We ran CCSD(T)//ωB97X-D3(BJ) on the gas-phase dissociative ionization e⁻ + SnMe(NH2)2 → SnMe(NH2)⁺ + NH2 + 2 e⁻ (remark: not checked against measurements) and found that its thermochemical threshold energy at 0 K is 9.66 eV.
When CH₂C(ads) → CHC(ads) + H(ads) on CoAl(110) with mixed Al/Co termination is calculated with harmonic transition-state theory on RPBE//rev-vdW-DF2, the log10 of the forward rate constant in s⁻¹ (200 °C) is 4.5, the log10 of the forward rate constant in s⁻¹ (300 °C) is 6.1, the log10 of the forward rate constant in s⁻¹ (400 °C) is 7.2 and the log10 of the backward rate constant in s⁻¹ (300 °C, per site at unit coverages) is 6.4.
We ran optB88-vdW//r2SCAN+rVV10 on the reaction Si-H* + PH2(tBu) → Si-PH(tBu)* + H2 (PH2(tBu) = (tert-butyl)phosphine) on 2×1-reconstructed Si(100) with both atoms of each dimer terminated by one H apiece (supercell area of 1.18 nm²) (remark: r2SCAN+rVV10 missed its lab check on barriers) and found that its activation barrier (from the adsorbed state) is 1.91 eV and its transition-state energy (relative to the separated reactants) is 1.46 eV.
When a freestanding GaN thin film with (112̄0) orientation and 16 cation layers derived from the wurtzite structure (P63mc) (adsorbate-free) is calculated with r2SCAN+rVV10 (remark: not checked against measurements; the k-mesh can miss a band edge), the electron affinity (from the bulk band edge, mean of both faces) is 3.81 eV.